We ran HSE on hydrogen in an interstitial position neighboring zirconium-site lanthanum in HfZrO4 [Pc, #7] (polar orthorhombic phase, Hf and Zr in alternate (001) planes, charge +1, spin 1/2, about C1 symmetry, nucleus: Zr with 7 O at 2.02 to 2.27 Å, 2.12 Å from the atom with the most spin) (remark: a lower, rearranged state exists) and found that its quadrupolar coupling constant of ⁹¹Zr is 36.8 MHz, its asymmetry parameter η is 0.78, its spin density integrated over the atom's Voronoi cell is -0.013 electrons, its s-projected spin magnetization within the atom's PAW sphere is -0.003 electrons and its d-orbital spin population in the atom's PAW sphere is -0.010 electrons.
We ran DD-r2SCAN on silicon-site tin neighboring silicon-site phosphorus in alpha-quartz SiO2 (most stable configuration of each charge state) (remark: the supercell may bias an open shell's anisotropy; not checked against measurements) and found that its formation energy sensitivity to equibiaxial tensile strain in the (001) plane for the defect with charge 0, ∂E_form/∂ε is -33 meV/%, its strain derivative of the defect formation energy for uniaxial stress along [100] (tensile strain positive), charge state 0, minimum over defect orientations is -42 meV/% and its strain derivative of the defect formation energy for uniaxial stress along [100] (tensile strain positive), charge state 0, maximum over defect orientations is 18 meV/%.
We ran RPBE on Nb_6 cluster on the clean distorted cubic TaN(100) surface (without surface reaction) (remark: the same calculation in r2SCAN+rVV10 missed its lab check; rests on an intact structure that is metastable against reacting with the surface; a soft, vacancy-free slab, unlike the real crystal) and found that its energy of the non-flat (heaped or upright) geometry referenced to the flat-lying geometry is 1.16 eV.
When a Zn atom (neighbours O at 1.88, 1.89 and 1.91 Å; nearest metal Zn at 2.87 Å; 2.3 Å from the defect) at an O vacancy holding one H (charge 0; as H on metal; the missing O was bonded to 1 Ga and 2 Zn; nearest metals Ga at 1.9 Å, Zn at 2.0 Å, Zn at 2.3 Å, In at 2.8 Å and Zn at 3.5 Å) in amorphous In-Ga-Zn-O (In:Ga:Zn = 1:1:4) is calculated with LAK on r2SCAN geometries (remark: a learned potential made the glass; it may ionize in a larger cell; this form is never the stable one in HSE06), the s-projected atomic spin population (PAW sphere) is 0.002 electrons, the p-orbital spin population in the atom's PAW sphere is 0.003 electrons and the d-orbital spin population in the atom's PAW sphere is 0.004 electrons.
When the overall reaction MoI4(g) + (4/3) Si3H8(g) = MoSi2(s) + 2 SiI2(g) + (16/3) H2(g) is calculated with r2SCAN+rVV10//rev-vdW-DF2 (remark: this method missed its lab check, putting depositions too far uphill), the electronic contribution to the reaction energy is -0.37 eV, the Gibbs reaction energy at 200 °C, all gases at 1 bar each is -3.20 eV, the Gibbs reaction energy at 300 °C, all gases at 1 bar each is -3.72 eV and the Gibbs reaction energy at 400 °C, all gases at 1 bar each is -4.25 eV.
When a short-circuited Mo(110)/HfO2(001)/Mo(110) capacitor with a polar Pca2_1 film (8 cation planes thick, bcc Mo strained to fit the film, abrupt single-domain model, polarization counted from cubic fluorite, with 1/2 O added for each outermost cation at its top interface, polarized toward the top interface, at the interface that the polarization points away from) is calculated with r2SCAN+rVV10 (remark: not checked against measurements), the areal density of contacts between oxygen in the film and molybdenum in the electrode is 19.1 per nm², the minimum O(film)–Mo(electrode) interatomic distance d_min is 2.07 Å, the mean separation of film O and electrode Mo atoms in contact across the interface is 2.19 Å, the areal density of contacts between hafnium in the film and molybdenum in the electrode is 28.0 per nm², the minimum Hf(film)–Mo(electrode) interatomic distance d_min is 2.92 Å and the mean separation of film Hf and electrode Mo atoms in contact across the interface is 3.42 Å.
When initially bare GaN(10-10), after adsorbing 3.0 HBr per nm² (0.99 nm² cell) is calculated with r2SCAN+rVV10, the E_v of the slab's upper half relative to E_vac is -6.86 eV and the CBM of the slab's upper half vs. vacuum is -3.97 eV.
When Na_i at a (110) anti-phase boundary (APB) in GaP [F-43m, #216] (with a lateral rigid-body translation from the ideal structure, +1 charge state, with respect to its preferred site in the bulk) is calculated with r2SCAN (VASP) (remark: not checked against measurements), the E_site at d = 1.0 Å from the fault center (neighbors: 5 Ga, 5 P) is -0.030 eV, the E_site at d = 1.0 Å from the fault center (neighbors: 3 P, 1 Ga) is 0.225 eV, the E_site at d = 2.9 Å from the fault center (neighbors: 4 Ga, 6 P) is -0.103 eV, the site energy at 2.9 Å from the fault center with 4 P neighbors is 0.218 eV, the E_site at d = 4.8 Å from the fault center (neighbors: 4 Ga, 6 P) is 0.009 eV and the site energy at 4.8 Å from the fault center with 4 P neighbors is 0.157 eV.
We ran HISS on a Ge dangling bond backed by two Si and one Ge near the interface of SiO2 on relaxed Si0.75Ge0.25(001) (0.9 Å into the Si0.75Ge0.25 from interface 1, total charge +1, reaction: Ge-H → bare Ge + H in a nearby bond) (remark: one path at one site in one model; the products have a lower arrangement; the same calculation in HSE06 missed its lab check) and found that its E_a,rev is 0.43 eV.
We ran rev-vdW-DF2 on CHNH adsorbed on Al/Ni-terminated NiAl(110) precovered with 5.3 Al(CH3) per nm² (0.94 nm² cell) (remark: this method missed its lab check on clean surfaces) and found that its formation energy w.r.t. CH4(g) + NH3(g) + H2(g) is 1.53 eV and its shift in adsorption energy vs. the clean surface (positive if weaker) is 0.06 eV.
When the reaction IrCp(CO)2* → Ir(cyclo[CCHCHCHCH])(CO)2* + H* on Ir(111) precovered with 1.2 (Cp) per nm² (lateral cell area: 1.61 nm²) is calculated with RPBE//rev-vdW-DF2 (remark: an adsorbate's ring lies on the surface, and has nearly left its metal), the forward activation barrier from the adsorbed reactant is 0.72 eV.
We ran HSE on an N vacancy near the interface of Al2SiO5 on GaN(0001) (6.2 Å into the GaN from interface 2, the N face, (000-1), of GaN against Al2SiO5, at a site bonded to 4 Ga) (remark: one site in one model; a metastable level; this method missed its lab check) and found that its E(+2/+1) − E_V, with E_V of amorphous Al2SiO5 is 1.30 eV and its CTL (+2/+1) depth below the a-Al2SiO5 CBM is 4.42 eV.
When oxygen-site nitrogen in rhombohedral perovskite LaAlO3 (total magnetization (μB): 2 for q = +1, 1 for q = 0) is calculated with r²SCAN (remark: one charge is never the lowest (negative U); the spin is unsure; the carrier changes its orbital on the way; such barriers missed their lab check, and real ones can be far lower), the hole capture barrier E_b (classical, CCD, initial charge state q = 0) is 0.01 eV and the ΔE_b for h⁺ capture (Marcus), initial charge state 0 is 0.01 eV.
We ran r2SCAN+rVV10 on an extra hydrogen atom in an interstitial position near the boundary between HfO2 (amorphous) and WS2 (monolayer) (4.3 Å into the amorphous HfO2 from interface 1, bonded to 1 Hf + 1 O at charge +1, bonded to 2 Hf at charge -1, Fermi level at the VBM of monolayer WS2, against H2 molecules) (remark: one site in one model; not checked against measurements) and found that its defect formation energy in charge state +1 is -1.33 eV and its defect formation energy in charge state 0 is 2.46 eV.
We ran binary-encounter-Bethe (BEB) theory on G0W0 levels//ωB97X-D3(BJ) on gaseous Ru(PhEt)(dmbd) (name: (2,3-dimethylbutadiene)(ethylbenzene)ruthenium) (remark: not checked against measurements) and found that its total EI cross section (8 eV) is 0.654 Å², its total EI cross section (10 eV) is 2.56 Å², its total EI cross section (12 eV) is 4.97 Å², its total EI cross section (15 eV) is 10.1 Å², its total EI cross section (20 eV) is 19.9 Å² and its total EI cross section (30 eV) is 33.6 Å².
When the first transition state in the aqueous cleavage of the Si-N bond of Si(NHSiH3)2(OH)-NHSiH3 (a cluster model of silicon nitride) by F⁻ with NH4⁺ (3 further explicit waters, etchant at 1 mol/L, its parts already together, associative path; at this point: Si-F forms) is calculated with B3LYP-D4/C-PCM, the magnitude of the imaginary frequency ν‡ is 124 cm⁻¹, the Si-F distance (forming bond) is 2.172 Å and the forming bond–leaving group bond angle is 83 °.
When the gas-phase dissociative ionization e⁻ + SeMe(OSiMe3) → SeMe + OSiMe3⁺ (rearranged) + 2 e⁻ is calculated with ωB97M-V//ωB97X-D3(BJ) (remark: not checked against measurements), the thermodynamic energy threshold E_thr at 0 K is 8.71 eV.
When P-core undissociated 60° dislocation with Ni on the In site, in InP [F-43m, #216] (Burgers vector 1/2⟨110⟩, line along ⟨110⟩, glide plane (111), core structure: glide set, with a 5/7 ring and a single period, one defect per 16.7 Å of line) is calculated with HSE06 on r2SCAN geometries (remark: not checked against measurements), the most stable charge state at the dislocation core with the Fermi level 63% of the way up the gap is 1 e, the stable q (bulk site, E_F 63% of the way from VBM to CBM) is -1 e and the (0/-1) transition level above the bulk valence band maximum for the defect in bulk material is 0.23 eV.
We ran PBEsol on rescaled r2SCAN geometries on interstitial bromine diffusion in TiAlN2 [I41/amd, #141] (stable configuration: substitutional Br on the N sublattice plus the ejected N atom) (remark: not checked against measurements; the small cell strains the interstitial, raising its energy; the small cell strains the saddle, raising its energy; a lower path may have been missed; by separate channels that join only at a higher energy) and found that its migration energy E_m within the (001) plane excluding ZPE is 4.07 eV and its energy barrier to diffusion parallel to the (001) plane with zero-point vibrational energy from r2SCAN is 4.06 eV.
We ran HSE06 on r2SCAN+rVV10 geometries on polar orthorhombic ZrO2 (space group Pca2_1) with 6.25% of the cations replaced by Mg and 12.5% by Ta (stress-free, one SQS (Zr26Ta4Mg2O64), homogeneous switching, polar layers become spacers and spacers become polar) (remark: the band's highest image may be no saddle; another path to the same state is lower) and found that its calculated bandgap (at the transition state) is 5.6 eV.
We ran rev-vdW-DF2 on the band of the umbrella of CH3 bonded to Pt (the higher in wavenumber of 2 such; one mode per cell) at the reacting site after the step Pt(MeCp)Me3 → C9H15Pt* + H* (Pt(MeCp)Me3 dissociates at a C-H bond of the ring's methyl) on Ru(0001), with a quarter layer of O in hcp hollows (2×2) (1.0 nm² cell) (remark: not checked against measurements; the product may have lower forms) and found that its absolute IR intensity A per cell (E-field perpendicular to the surface) is 31 km/mol.
When S on O's site next to interstitial F in monoclinic HfO2 [P21/c] (charge 0, spin 1/2, on the O site with 3 Hf at a mean 2.08 Å, about C1 symmetry, nucleus: Hf with 7 O at 2.04 to 2.24 Å, 4.08 Å from the atom with the most spin) is calculated with DD-PBE0 on HSE06 geometries (remark: this charge is never the stable one), the spin density integrated over the atom's Voronoi cell is 0.007 electrons.
We ran binary-encounter-Bethe (BEB) theory on G0W0 levels//ωB97X-D3(BJ) on gaseous Y(NH2)(OiPr)2 (name: amidodiisopropoxoyttrium) (remark: not checked against measurements) and found that its σ_max (total electron-impact ionization) is 29.4 Å² and its electron impact energy at maximum σ_ion is 76 eV.
We ran r2SCAN molecular dynamics on the recoil ejection of H from the surface of initially bare Si(100), with buckled dimers (p(2×2)), then modified (added HCl: 0.8 per nm²) (kick along the outward normal to the H atom, which has 1 H-Si bond to the surface and lies 0.49 Å below the highest atom, 1.18 nm² cell at 0 K, one trajectory after a recoil of 3.683 eV) and found that its net potential-energy increase ΔE_p after 2.14 fs is 1.10 eV, its net potential-energy increase ΔE_p after 4.97 fs is 2.48 eV, its net potential-energy increase ΔE_p after 9.22 fs is 3.10 eV and its net potential-energy increase ΔE_p after 15.28 fs is 3.36 eV.
When a Zn atom (with a share of the trapped electrons; neighbours O at 1.86, 1.99 and 2.01 Å; nearest metal In at 2.66 Å; 5.62 Å from the defect) at interstitial H (charge -1; as a hydroxyl; nearest metals In at 2.5 Å, In at 2.7 Å, In at 2.8 Å, In at 2.8 Å and In at 3.1 Å) in amorphous indium zinc oxide with an atomic In:Zn ratio of 1:1 is calculated with r²SCAN (remark: such values missed their lab check; a learned potential made the glass; it may ionize in a larger cell; metals trap two of the electrons, and in HSE06 such forms are almost never as stable as charge +1), the nuclear quadrupole coupling constant C_Q of ⁶⁷Zn is -23.8 MHz and the electric field gradient asymmetry parameter is 0.22.
We ran r2SCAN+rVV10 with HSE06 band edges on hafnium-site vanadium in 1T-HfS2 (μ_i = μ_i(pure element) for every species) (remark: not checked against measurements) and found that its defect formation energy at mid-gap is 2.63 eV and its lowest-formation-energy charge state at midgap is -1 e.
We ran r2SCAN+rVV10 on the etch step (*N)SiF3 + HF(g) + H2O(g) → *NH + H2O(g) + SiF4(g) (HF breaking the last Si-N back bond, with H2O as the proton's relay; once the site has reacted with 2 HF; the site also has a dative bond to *NH2) on (10-10) face of beta-Si3N4 carrying 4.5 NH2 and 4.5 NH groups per square nanometer (1.32 nm² slab model) (remark: this method missed its lab check on barriers) and found that its activation energy from the adsorbed state is 1.07 eV, its barrier height relative to the separated reactants is -0.50 eV, its reverse barrier height measured from the adsorbed product state is 1.50 eV and its effective activation energy E_a,eff (largest rise from any state to any subsequent state, desorption included) is 1.60 eV.
When a Ga atom (bonded to 5 O; 2.45 Å from the defect) at interstitial H (charge -1; as a hydroxyl; nearest metals Ga at 2.4 Å, Ga at 2.5 Å, In at 2.5 Å, Ga at 3.3 Å and Ga at 3.5 Å) in amorphous In-Ga-Zn-O (In:Ga:Zn = 1:4:1) is calculated with LAK on r2SCAN geometries (remark: such values missed their lab check; a learned potential made the glass; the structure isn't a minimum in HSE06; metals trap two of the electrons, and in HSE06 such forms are almost never as stable as charge +1; includes a lasting rearrangement of the glass), the nuclear quadrupole coupling constant C_Q of ⁷¹Ga is 16.7 MHz.
When cleavage through a sheet of Mn on Cu sites in the (111) plane of Cu [Fm-3m] (18.09 Mn per nm² or 1 per primitive cell of the plane, neutral cell, cut between atomic planes 2.06 Å apart) is calculated with r²SCAN, the largest site magnetic moment with the two halves pulled rigidly apart by 2.2 Å is 3.53 μB and the max. atomic magnetic moment (rigid cleavage, fully separated) is 3.54 μB.
We ran HSE on a silicon monovacancy near the interface of Si3N4 with the (001) face of silicon (9.3 Å inside the Si as measured from interface 1, site with 4 bonds to Si, E_F = 0 (VBM of Si), relative to elemental Si) (remark: one site in one model; the defect moves or rebonds away from this site; the carrier is trapped on other atoms nearby; not checked against measurements) and found that its defect formation energy in charge state -2 is 5.73 eV.
We ran r²SCAN on tetragonal (P42/nmc) ZrO2 doped with Sr on 3.12% of the cation sites, with compensating vacancies on 1.56% and uncompensated vacancies on 1.56% of the O sites (fully relaxed, single Zr31SrO62 SQS) (remark: the same calculation in r2SCAN+rVV10 missed its lab check) and found that its mean strain-clamped static permittivity, electronic plus ionic is 58.6, its minimum principal value of the static relative permittivity tensor at fixed strain is 21.4, its intermediate principal static dielectric constant (strain-clamped) is 73.2 and its largest principal low-frequency dielectric constant, clamped (fixed strain) is 81.1.
We ran HSE on Ga on Hf's site near the interface of amorphous HfO2 on amorphous InGa3Zn2O8 (2.6 Å into the amorphous HfO2 from interface 2, at a site bonded to 6 O) (remark: one site in one model; shallow levels aren't counted) and found that its q for E_VBM ≤ E_F ≤ E_CBM in a-InGa3Zn2O8 is -1 e.